Computed values

According to DFT (r2SCAN), GaMg4AgY3K3Se3S9 [P3] has a magnetic moment of 0.00 μB per atom. According to DFT (r2SCAN), the (110) facet of Pt12Th [Immm] has a surface energy of 1.50 J/m². According to r²SCAN+rVV10, niobium(IV) selenide (NbSe2) [P-62c] has a barrier to sliding of 0.27 meV/Å² and a barrier to sliding, at the harder gap if there are two of 0.27 meV/Å². According to DFT (r2SCAN), Co4Fe5 [I4/mmm] has an energy of the cheapest swap of two unlike atoms of 0.09 eV. At the vdW-DF3-opt2 level, Sr2Pb4O2H2S5 [C2] shows a calculated least direct gap of 0.92 eV. At the DFT (r2SCAN) level, ScHf2CN2 [P4/nmm] shows a density of 10.35 g/cm³, an energy above competing phases of 13 meV/atom, a cohesive energy of 7.44 eV/atom and a states at Fermi level of 0.18 per eV per atom. According to r²SCAN+rVV10, Ta4Se9 [Cm] has a magnetic moment of 0.00 μB per atom. At the DFT (r2SCAN) level, the (301) facet of Zn3MgAs3 [Imm2] shows a surface energy of 0.42 J/m². At the hybrid DFT (HSE06) level, CuCaF4 [I4/mcm] shows a calculated band gap of 5.64 eV. At the DFT-PBEsol level, Cr4ZrN5 [I4/m] shows a volume of 9.2 Å³ per atom. At the r²SCAN+U+rVV10 level, rhombohedral chromic chloride [R-3] shows a barrier to sliding of 0.96 meV/Å². At the DD-r²SCANH with spin-orbit coupling level, Cd3Bi2OF10 [C2] shows an excess of the least direct gap over the band gap by DD-r2SCANH of 0.00 eV.